Relaxed structures from a DFT study of Si on Hf's site next to Ta on Hf's site in HfO2 (P21/c)

They can include metastable forms and reference structures, such as a clean host or a free molecule. Learned potentials proposed many of the starting structures, and made any amorphous part.

A periodic cell (Hf46O96SiTa, charge +1), relaxed in r2SCAN:
144
Lattice="-4.2421 10.3633 -5.2226 4.2421 10.3633 5.2226 11.0983 -5.1817 -5.2226" pbc="T T T"
Hf 7.695 7.548 -8.949
O 5.954 6.734 -8.096
O 6.612 9.117 -7.672
O 6.812 4.416 -7.384
O 8.41 6.697 -7.087
O 8.509 1.742 -7.031
O 3.404 6.965 -7.009
Hf -0.031 7.992 -6.751
Hf 5.138 2.881 -6.665
Ta 5.095 7.975 -6.74
Si 7.825 5.322 -6.367
Hf 7.301 0.237 -6.314
Hf 2.193 5.421 -6.305
Hf 2.201 10.571 -6.319
Hf 7.306 10.6 -6.307
O 9.093 4.327 -6.081
O 9.01 -0.872 -6.018
O 3.886 4.341 -6.028
O 3.952 9.446 -6.045
O -1.208 9.48 -6.019
O 9.006 9.466 -6.021
O 10.863 -3.847 -5.366
O 5.73 1.29 -5.346
O 10.869 1.329 -5.338
O 0.602 6.523 -5.343
O 10.815 6.504 -5.347
O 5.499 6.683 -5.336
O 0.645 11.69 -5.34
O 5.758 11.709 -5.326
O 10.861 11.686 -5.344
O 1.124 9.034 -5.114
O 6.239 9.045 -5.148
O 6.104 3.752 -4.994
O 7.875 5.913 -4.75
O 8.064 0.912 -4.443
O 2.891 6.038 -4.406
O 2.963 11.222 -4.428
O 8.069 11.247 -4.395
O -2.166 11.262 -4.442
Hf 9.746 -0.201 -4.127
Hf 9.782 4.947 -4.116
Hf 4.653 4.971 -4.142
Hf -0.455 10.155 -4.143
Hf 4.684 10.152 -4.129
Hf 9.771 10.154 -4.137
Hf 9.77 15.442 -4.079
Hf 6.837 7.521 -3.783
Hf 6.852 2.367 -3.681
Hf 12.003 2.373 -3.688
Hf 1.773 7.564 -3.705
Hf 11.985 7.56 -3.713
Hf 1.776 12.725 -3.705
Hf 12.054 12.71 -3.722
Hf 6.94 12.774 -3.663
O 8.591 8.582 -3.495
O 8.524 -1.631 -3.359
O 3.461 3.482 -3.394
O 8.574 3.495 -3.412
O -1.606 8.642 -3.42
O 3.485 8.654 -3.416
O -1.696 13.82 -3.355
O 3.477 13.839 -3.41
O 8.73 13.862 -3.355
O 10.405 6.433 -2.762
O 5.3 1.246 -2.719
O 10.427 1.268 -2.727
O 0.191 6.44 -2.728
O 5.309 6.435 -2.73
O 0.184 11.622 -2.727
O 5.354 11.629 -2.732
O 10.456 11.718 -2.723
O 5.331 16.816 -2.728
O 5.781 -1.253 -2.501
O 0.672 3.927 -2.498
O 10.901 3.932 -2.491
O 0.696 9.108 -2.491
O 5.815 9.091 -2.527
O 10.867 9.14 -2.514
O 0.647 14.258 -2.481
O 5.806 14.3 -2.497
O 5.783 3.916 -2.442
O 7.668 6.789 -1.957
O 2.508 1.7 -1.825
O 7.639 1.695 -1.796
O 12.735 1.739 -1.784
O 2.506 6.897 -1.799
O 12.708 6.921 -1.811
O 2.517 12.068 -1.817
O 7.655 12.13 -1.767
O 2.507 17.246 -1.82
Hf 9.311 7.974 -1.565
Hf -0.905 2.821 -1.534
Hf 4.218 2.807 -1.514
Hf 9.338 2.806 -1.509
Hf -0.836 7.941 -1.545
Hf 4.226 7.988 -1.527
Hf -0.908 13.159 -1.521
Hf 4.231 13.177 -1.528
Hf 1.33 0.222 -1.092
Hf 1.336 5.391 -1.082
Hf 6.44 5.39 -1.091
Hf 11.554 5.404 -1.084
Hf 1.329 10.584 -1.094
Hf 6.453 10.594 -1.101
Hf 1.318 15.751 -1.109
O 3.021 4.277 -0.765
O 8.158 4.287 -0.782
O 13.283 4.347 -0.768
O 3.031 9.481 -0.797
O 8.135 9.454 -0.832
O 3.035 14.66 -0.803
O 4.865 6.506 -0.117
O 9.966 6.519 -0.142
O 4.869 11.697 -0.127
O 5.347 3.845 0.145
O 0.219 3.851 0.126
O 10.502 3.856 0.132
O 0.212 9.03 0.137
O 5.354 9.033 0.109
O 10.465 9.029 0.097
O 0.232 14.201 0.1
O 5.358 14.216 0.104
O 0.228 19.409 0.221
O 2.068 6.048 0.821
O 7.207 6.087 0.773
O 12.263 6.072 0.812
O 2.056 11.242 0.797
O 7.186 11.233 0.79
O 2.075 16.418 0.789
Hf 3.772 4.945 1.111
Hf 8.912 4.97 1.085
Hf 3.785 10.148 1.088
Hf 8.896 10.14 1.076
Hf 3.805 15.32 1.078
Hf 5.994 7.55 1.519
Hf 11.1 7.594 1.511
Hf 6.011 12.734 1.518
O 7.708 8.648 1.804
O 2.603 8.66 1.832
O 2.592 13.843 1.804
O 4.43 6.424 2.497
O 4.426 11.624 2.483
O 4.915 9.097 2.755
Hf 3.342 8.016 3.742

A periodic cell (Hf46O96SiTa, net moment 1 μB), relaxed in r2SCAN:
144
Lattice="-4.2421 10.3633 -5.2226 4.2421 10.3633 5.2226 11.0983 -5.1817 -5.2226" pbc="T T T"
Hf 7.696 7.573 -8.925
O 6.172 6.434 -7.893
O 6.681 3.928 -7.703
O 6.671 9.101 -7.725
O 8.521 6.854 -7.081
O 8.495 1.724 -7.019
O 3.362 6.908 -7.009
Hf 5.102 2.819 -6.756
Hf -0.014 7.978 -6.762
Hf 5.093 7.984 -6.735
Hf 7.328 0.209 -6.317
Hf 2.198 5.394 -6.309
Hf 7.305 5.399 -6.305
Hf 2.201 10.587 -6.314
Hf 7.331 10.604 -6.323
O -1.135 9.616 -6.061
O 9.049 -0.885 -6.031
O 3.91 4.303 -6.01
O 9.034 4.31 -6.027
O 3.911 9.496 -6.027
O 9.02 9.475 -6.037
O 10.851 11.663 -5.355
O 5.748 1.332 -5.342
O 10.854 1.348 -5.334
O 0.63 6.513 -5.34
O 5.729 6.513 -5.311
O 10.884 6.513 -5.331
O 0.632 11.71 -5.328
O 5.744 11.698 -5.349
O 10.74 -3.733 -5.212
O 6.226 3.848 -5.097
O 1.102 9.022 -5.095
O 6.231 9.03 -5.115
O -2.13 11.264 -4.524
O 8.056 0.863 -4.415
O 2.931 6.032 -4.398
O 8.064 6.069 -4.423
O 2.933 11.226 -4.408
O 8.061 11.242 -4.431
Hf 9.817 15.348 -4.172
Hf 9.774 -0.223 -4.142
Hf 4.648 4.946 -4.119
Hf 9.772 4.966 -4.131
Hf -0.379 10.131 -4.076
Hf 9.781 10.147 -4.145
Hf 4.666 10.154 -4.142
Hf 6.877 2.367 -3.708
Hf 11.987 2.382 -3.697
Hf 1.77 7.536 -3.693
Hf 6.873 7.558 -3.699
Hf 12 7.559 -3.691
Hf 1.769 12.747 -3.698
Hf 11.976 12.737 -3.714
Hf 6.896 12.756 -3.707
O 8.596 -1.723 -3.409
O 3.457 3.437 -3.389
O 8.588 3.462 -3.422
O 8.591 8.65 -3.419
O -1.616 8.659 -3.438
O 3.475 8.654 -3.41
O -1.634 13.824 -3.429
O 3.489 13.812 -3.428
O 8.594 13.842 -3.408
O 5.297 1.264 -2.724
O 10.426 1.258 -2.73
O 0.195 6.426 -2.724
O 5.297 6.437 -2.715
O 10.409 6.441 -2.726
O 0.2 11.609 -2.717
O 5.313 11.629 -2.74
O 10.421 11.617 -2.731
O 5.285 16.82 -2.715
O 5.792 -1.247 -2.492
O 0.687 3.897 -2.492
O 5.79 3.926 -2.489
O 10.895 3.928 -2.497
O 0.706 9.102 -2.479
O 5.794 9.109 -2.5
O 10.914 9.104 -2.506
O 0.682 14.276 -2.5
O 5.792 14.302 -2.499
O 2.476 1.673 -1.774
O 7.613 1.724 -1.804
O 12.757 1.746 -1.821
O 2.503 6.918 -1.797
O 7.612 6.913 -1.799
O 12.713 6.914 -1.799
O 2.501 12.087 -1.794
O 7.623 12.09 -1.812
O 2.471 17.334 -1.773
Hf -0.867 2.751 -1.505
Hf 4.246 2.83 -1.518
Hf 9.335 2.814 -1.522
Hf -0.898 7.987 -1.517
Hf 4.223 7.991 -1.528
Hf 9.341 7.992 -1.527
Hf -0.895 13.168 -1.533
Hf 4.224 13.167 -1.531
Hf 1.319 5.393 -1.089
Hf 6.443 5.414 -1.075
Hf 11.548 5.402 -1.08
Hf 1.339 10.578 -1.063
Hf 6.451 10.589 -1.11
Hf 1.32 15.766 -1.093
Si 1.88 0.382 -0.899
O 3.051 4.318 -0.813
O 8.155 4.319 -0.81
O 13.254 4.326 -0.816
O 8.158 9.493 -0.808
O 3.06 14.694 -0.83
O 3.073 9.511 -0.742
O 4.873 6.548 -0.11
O 9.961 6.521 -0.109
O 4.849 11.65 -0.143
O 10.461 3.848 0.11
O 0.285 3.899 0.119
O 5.359 3.858 0.113
O 0.246 9.035 0.114
O 10.476 9.029 0.111
O 5.334 9.081 0.11
O 0.247 14.204 0.105
O 5.351 14.175 0.112
O 0.165 19.306 0.159
O 7.167 6.039 0.829
O 12.264 6.035 0.821
O 2.087 6.087 0.797
O 2.111 11.201 0.829
O 7.178 11.238 0.798
O 2.071 16.415 0.803
Hf 3.781 4.969 1.095
Hf 8.896 4.976 1.087
Ta 3.808 10.136 1.126
Hf 8.901 10.151 1.082
Hf 3.774 15.314 1.09
Hf 5.982 7.588 1.53
Hf 11.125 7.552 1.521
Hf 5.959 12.703 1.511
O 7.728 8.64 1.798
O 2.56 8.763 1.787
O 2.588 13.838 1.794
O 4.289 11.65 2.309
O 4.436 6.426 2.499
O 4.827 9.083 2.555
Hf 3.4 8.053 3.716

A periodic cell (Hf46O96SiTa, charge -1), relaxed in r2SCAN:
144
Lattice="-4.2421 10.3633 -5.2226 4.2421 10.3633 5.2226 11.0983 -5.1817 -5.2226" pbc="T T T"
Hf 7.708 7.547 -8.933
O 6.172 6.422 -7.863
O 6.677 3.922 -7.687
O 6.667 9.101 -7.728
O 8.518 6.857 -7.07
O 8.494 1.719 -7.017
O 3.359 6.915 -7.004
Hf 5.098 2.822 -6.75
Hf -0.021 8.004 -6.751
Hf 5.097 7.983 -6.739
Hf 7.334 0.202 -6.314
Hf 2.192 5.401 -6.305
Hf 7.301 5.397 -6.299
Hf 2.197 10.584 -6.308
Hf 7.327 10.598 -6.327
O -1.045 9.66 -6.07
O 9.057 -0.893 -6.035
O 3.913 4.317 -6.014
O 9.03 4.308 -6.031
O 3.919 9.503 -6.033
O 9.017 9.473 -6.035
O 10.847 11.638 -5.366
O 5.747 11.696 -5.353
O 5.754 1.331 -5.343
O 10.851 1.346 -5.34
O 0.623 6.522 -5.337
O 5.728 6.52 -5.301
O 10.868 6.509 -5.339
O 0.661 11.731 -5.324
O 10.631 -3.684 -5.139
O 6.223 3.848 -5.094
O 1.142 9.029 -5.084
O 6.237 9.029 -5.121
O 11.182 14.072 -5.025
O -2.122 11.294 -4.528
O 8.061 0.854 -4.414
O 2.928 6.041 -4.398
O 8.059 6.06 -4.414
O 2.949 11.235 -4.41
O 8.061 11.24 -4.43
Hf 9.8 15.347 -4.158
Hf 9.785 -0.236 -4.147
Hf 4.65 4.955 -4.12
Hf 9.771 4.964 -4.134
Hf 9.783 10.145 -4.15
Hf -0.416 10.152 -4.108
Hf 4.669 10.155 -4.148
Hf 6.879 2.364 -3.709
Hf 11.983 2.387 -3.7
Hf 1.765 7.548 -3.694
Hf 6.872 7.56 -3.699
Hf 12.001 7.554 -3.696
Hf 1.771 12.75 -3.699
Hf 11.968 12.727 -3.71
Hf 6.895 12.755 -3.706
O 8.594 -1.728 -3.411
O 3.47 3.452 -3.41
O 8.59 3.455 -3.429
O 8.593 8.645 -3.425
O -1.629 8.657 -3.449
O 3.481 8.656 -3.412
O -1.636 13.842 -3.421
O 3.495 13.813 -3.428
O 8.578 13.845 -3.392
O 5.307 1.263 -2.729
O 10.423 1.254 -2.733
O 0.193 6.425 -2.726
O 5.295 6.442 -2.711
O 10.404 6.442 -2.731
O 0.205 11.62 -2.722
O 5.316 11.629 -2.746
O 10.416 11.613 -2.73
O 5.286 16.817 -2.714
O 5.796 -1.247 -2.496
O 0.688 3.896 -2.493
O 5.802 3.934 -2.495
O 10.879 3.93 -2.495
O 0.691 9.106 -2.485
O 5.801 9.111 -2.516
O 10.914 9.105 -2.507
O 0.689 14.276 -2.498
O 5.793 14.302 -2.495
O 2.536 1.716 -1.795
O 7.614 1.724 -1.804
O 12.752 1.743 -1.818
O 2.501 6.929 -1.795
O 7.608 6.919 -1.796
O 12.708 6.911 -1.8
O 2.509 12.083 -1.798
O 7.623 12.093 -1.81
O 2.458 17.357 -1.766
Hf -0.856 2.731 -1.501
Hf 4.248 2.831 -1.522
Hf 9.331 2.811 -1.523
Hf -0.898 7.989 -1.526
Hf 4.227 7.995 -1.532
Hf 9.341 7.994 -1.529
Hf -0.894 13.17 -1.537
Hf 4.229 13.167 -1.528
Hf 1.322 5.393 -1.092
Hf 6.441 5.412 -1.073
Hf 11.54 5.403 -1.081
Hf 1.326 10.581 -1.076
Hf 6.451 10.587 -1.117
Hf 1.322 15.77 -1.1
Si 1.801 0.353 -0.986
O 3.068 4.342 -0.821
O 8.156 4.322 -0.814
O 13.235 4.33 -0.81
O 3.065 9.507 -0.75
O 8.168 9.499 -0.815
O 3.064 14.696 -0.832
O 4.861 11.653 -0.158
O 9.949 6.525 -0.114
O 4.874 6.556 -0.11
O 10.454 3.844 0.112
O 0.307 3.899 0.113
O 5.366 3.873 0.121
O 0.236 9.033 0.106
O 10.478 9.028 0.111
O 5.356 9.086 0.076
O 0.246 14.195 0.101
O 5.354 14.18 0.116
O 7.165 6.035 0.832
O 12.228 6.016 0.835
O 2.088 6.097 0.795
O 2.086 11.202 0.813
O 7.187 11.239 0.789
O 2.067 16.408 0.803
Hf 3.781 4.971 1.095
Hf 8.897 4.978 1.09
Ta 3.799 10.135 1.107
Hf 8.901 10.151 1.083
Hf 3.775 15.309 1.093
Hf 5.977 7.593 1.519
Hf 11.119 7.552 1.526
Hf 5.978 12.699 1.524
O 7.727 8.641 1.792
O 2.497 8.795 1.806
O 2.585 13.837 1.793
O 4.269 11.653 2.273
O 4.435 6.418 2.497
O 4.774 9.042 2.484
Hf 3.379 8.057 3.713

A periodic cell (Hf94O192SiTa, charge +1), relaxed in r2SCAN:
288
Lattice="11.9696 0 -10.4452 -14.469 -5.1817 -5.2226 -8.4842 10.3633 -10.4452" pbc="T T T"
O -6.556 6.435 -23.613
O -11.018 4.412 -23.05
O -4.24 6.911 -22.685
Hf -7.561 2.757 -22.437
Hf -2.508 7.991 -22.404
Si -10.005 5.32 -22.039
Hf -5.405 5.402 -21.981
O -8.731 4.331 -21.759
O -13.959 4.347 -21.695
O -6.962 1.323 -21.005
O -7.02 6.499 -21.01
O -1.855 6.531 -20.99
O -6.52 3.844 -20.762
O -1.356 9.04 -20.758
O -11.74 3.752 -20.66
O -9.963 5.905 -20.423
O -4.661 0.859 -20.082
O -4.68 6.049 -20.083
O 0.468 6.093 -20.062
Hf -8.049 4.939 -19.789
Hf -13.195 4.969 -19.81
Hf -2.936 4.983 -19.796
Hf 2.155 10.262 -19.749
Hf -5.831 2.361 -19.36
Hf -5.847 7.553 -19.372
Hf -10.99 2.36 -19.347
Hf -0.675 7.598 -19.328
O -14.378 3.473 -19.07
O -9.266 3.487 -19.094
O -4.124 3.468 -19.093
O -4.132 8.642 -19.093
O 1.115 8.692 -19.013
O -7.422 1.259 -18.396
O -2.301 1.264 -18.392
O -12.54 6.432 -18.401
O -7.432 6.413 -18.424
O -2.26 6.467 -18.396
O 2.852 6.555 -18.383
O -6.933 -1.257 -18.171
O -17.166 3.929 -18.17
O -6.937 3.92 -18.172
O -1.815 3.946 -18.162
O -1.814 9.128 -18.163
O -12.06 3.918 -18.118
O -10.176 6.78 -17.631
O -10.226 1.719 -17.453
O -5.101 1.72 -17.479
O 0.008 1.731 -17.461
O -5.115 6.904 -17.48
O 5.145 6.936 -17.463
O 0.042 6.963 -17.424
Hf -3.397 -2.365 -17.205
Hf -13.627 2.814 -17.177
Hf -8.513 2.805 -17.188
Hf -3.38 2.819 -17.193
Hf 1.732 2.819 -17.191
Hf -8.534 7.958 -17.226
Hf -3.389 7.997 -17.195
Hf 1.77 8.068 -17.105
Hf -11.411 0.215 -16.751
Hf -6.296 0.224 -16.763
Hf -1.176 0.226 -16.753
Hf -16.514 5.399 -16.759
Hf -11.409 5.388 -16.765
Hf -6.285 5.396 -16.756
Hf -1.152 5.426 -16.753
Hf 3.952 5.421 -16.75
O -9.687 -0.865 -16.477
O -4.587 -0.88 -16.466
O -19.909 4.305 -16.473
O -14.795 4.324 -16.468
O -9.693 4.293 -16.459
O -4.569 4.314 -16.478
O 0.552 4.323 -16.481
O -4.579 9.49 -16.483
O -2.73 -3.845 -15.809
O -12.979 1.334 -15.772
O -7.869 1.339 -15.781
O -2.747 1.343 -15.785
O 2.355 1.325 -15.779
O -12.972 6.517 -15.786
O -7.865 6.515 -15.805
O -2.745 6.524 -15.789
O 2.374 6.473 -15.782
O -7.376 -1.322 -15.558
O -17.59 3.846 -15.558
O 2.87 3.836 -15.563
O -7.37 3.852 -15.558
O -2.249 3.859 -15.559
O -2.264 9.04 -15.563
O -2.278 -1.326 -15.543
O -12.487 3.852 -15.53
O -7.383 9.028 -15.549
O -0.425 -4.293 -14.882
O -5.546 0.897 -14.884
O 4.678 0.865 -14.859
O -10.635 6.098 -14.898
O -5.553 6.053 -14.865
O 4.695 6.06 -14.858
O -10.672 0.868 -14.846
O -0.445 0.855 -14.849
O -15.78 6.045 -14.849
O -0.435 6.046 -14.845
Hf -8.957 -0.211 -14.579
Hf -3.851 -0.202 -14.576
Hf 1.266 -0.233 -14.57
Hf -19.159 4.975 -14.592
Hf -14.051 4.972 -14.572
Hf -8.944 4.969 -14.584
Hf -3.825 4.97 -14.584
Hf 1.292 4.961 -14.582
Hf 6.402 4.96 -14.58
Hf -3.835 10.149 -14.581
Hf -1.659 -2.817 -14.175
Hf -16.93 2.375 -14.156
Hf -1.61 2.383 -14.152
Hf -6.745 -2.77 -14.146
Hf -11.844 2.38 -14.134
Hf -6.729 2.38 -14.148
Hf 3.496 2.368 -14.149
Hf -11.832 7.564 -14.144
Hf -6.732 7.556 -14.147
Hf -1.609 7.566 -14.143
O -10.124 -1.733 -13.873
O -15.214 3.448 -13.869
O 0.12 3.443 -13.875
O -20.301 3.455 -13.868
O -5.008 3.468 -13.864
O 5.222 3.454 -13.874
O -5.013 8.643 -13.864
O 0.058 -1.738 -13.819
O -5.075 -1.634 -13.804
O -10.13 3.482 -13.847
O -10.128 8.665 -13.833
O -3.402 -3.633 -13.316
O 1.931 1.24 -13.17
O -13.41 1.254 -13.163
O -8.3 1.263 -13.167
O -3.179 1.262 -13.177
O 7.046 1.259 -13.175
O -13.4 6.446 -13.166
O -8.298 6.44 -13.176
O -3.185 6.439 -13.176
O 1.918 6.431 -13.159
O -12.919 -1.262 -12.946
O -2.745 -1.254 -12.905
O 2.392 -1.28 -12.929
O -7.826 -1.246 -12.941
O -17.998 3.923 -12.94
O -12.917 3.936 -12.924
O -7.804 3.924 -12.944
O -2.688 3.925 -12.949
O 2.426 3.921 -12.947
O -7.814 9.096 -12.907
O -0.942 -3.667 -12.314
O -5.972 1.703 -12.26
O 9.365 1.716 -12.26
O -5.96 -3.398 -12.229
O -16.212 1.73 -12.242
O -11.101 1.737 -12.233
O -0.869 1.724 -12.245
O 4.238 1.722 -12.246
O -11.089 6.91 -12.244
O -5.98 6.9 -12.25
O -0.883 6.915 -12.239
Hf -9.398 -2.368 -11.967
Ta -4.265 -2.391 -11.964
Hf 0.844 -2.392 -11.974
Hf -14.486 2.811 -11.96
Hf -9.383 2.821 -11.959
Hf -4.263 2.808 -11.978
Hf 0.854 2.802 -11.972
Hf 5.957 2.811 -11.975
Hf -4.259 7.985 -11.973
Hf -9.39 8.015 -11.929
Hf -7.161 5.396 -11.555
Hf -7.175 -4.943 -11.516
Hf -17.363 0.199 -11.533
Hf -12.278 0.22 -11.533
Hf -7.168 0.218 -11.545
Hf -2.05 0.227 -11.544
Hf 3.07 0.212 -11.533
Hf 8.179 0.225 -11.532
Hf -12.269 5.41 -11.521
Hf -2.039 5.396 -11.541
O -15.649 -0.872 -11.261
O -10.555 -0.856 -11.254
O -5.418 -0.917 -11.278
O -0.357 -0.921 -11.265
O 4.8 -0.868 -11.251
O -15.656 4.325 -11.251
O -5.439 4.308 -11.254
O -0.316 4.318 -11.265
O -10.543 4.335 -11.227
O -10.547 9.521 -11.206
O -8.764 -3.834 -10.561
O -3.864 -3.69 -10.561
O -13.842 1.342 -10.553
O -8.722 1.338 -10.563
O -3.62 1.327 -10.565
O 1.485 1.311 -10.564
O 6.596 1.343 -10.564
O -8.705 6.523 -10.562
O -3.612 6.511 -10.562
O -3.132 -1.334 -10.385
O 1.976 -1.356 -10.348
O -13.346 -1.336 -10.333
O -8.24 -1.327 -10.332
O -3.12 3.836 -10.339
O 1.986 3.834 -10.335
O -13.345 3.861 -10.32
O -8.233 3.856 -10.328
O -8.252 9.054 -10.22
O -6.408 0.861 -9.655
O -6.478 -4.326 -9.618
O -1.316 0.834 -9.635
O -11.532 0.875 -9.631
O 3.803 0.856 -9.635
O 8.895 0.899 -9.634
O -1.307 6.032 -9.63
O -6.4 6.053 -9.643
Hf -14.908 -0.215 -9.355
Hf -9.814 -0.21 -9.354
Hf -4.695 -0.228 -9.361
Hf 0.402 -0.246 -9.368
Hf 5.539 -0.21 -9.355
Hf -4.674 4.947 -9.369
Hf 0.42 4.959 -9.358
Hf -9.792 4.998 -9.344
Hf -2.528 -2.854 -9.012
Hf -12.709 -2.813 -8.929
Hf -7.609 -2.802 -8.919
Hf -12.696 2.387 -8.916
Hf -7.585 2.375 -8.931
Hf -2.477 2.36 -8.926
Hf 2.624 2.36 -8.925
Hf -7.519 7.537 -8.942
O -0.769 -1.806 -8.719
O -0.755 3.436 -8.658
O -16.098 -1.722 -8.65
O -10.99 -1.719 -8.643
O -5.886 -1.714 -8.644
O -10.978 3.48 -8.64
O -5.865 3.456 -8.65
O -4.057 1.237 -7.951
O 1.052 1.232 -7.956
O -9.163 1.276 -7.952
O -4.043 6.43 -7.953
O -9.176 -3.922 -7.945
O 6.191 1.273 -7.941
O -3.542 -1.289 -7.763
O -13.789 -1.252 -7.716
O 1.517 -1.281 -7.728
O -8.688 -1.244 -7.713
O -3.551 3.915 -7.729
O -8.672 3.975 -7.727
O -11.966 -3.466 -7.037
O -6.863 -3.446 -7.016
O -6.859 1.732 -7.028
O -1.74 1.709 -7.033
O 3.356 1.721 -7.025
Hf -5.138 -2.376 -6.755
Hf -0.016 2.796 -6.754
Hf -10.251 -2.374 -6.746
Hf -5.132 2.807 -6.747
Hf -13.134 -4.963 -6.313
Hf -8.034 0.221 -6.307
Hf -2.923 0.203 -6.324
Hf 2.182 0.203 -6.314
O -11.443 -0.886 -6.012
O -6.309 -0.863 -6.036
O -1.223 -0.922 -6.047
O -6.297 4.325 -6.039
O -9.6 -3.846 -5.337
O -4.49 1.33 -5.343
O 0.615 1.328 -5.347
O -9.119 -1.335 -5.097
O -3.997 -1.336 -5.121
O -3.989 3.841 -5.116
O -2.172 0.864 -4.439
O 2.925 0.863 -4.422
Hf -5.57 -0.216 -4.137
Hf -0.459 -0.223 -4.135
Hf -8.459 -2.808 -3.7
Hf -3.35 2.367 -3.709
O -6.745 -1.723 -3.416
O 0.189 1.251 -2.739
O -4.432 -1.252 -2.493
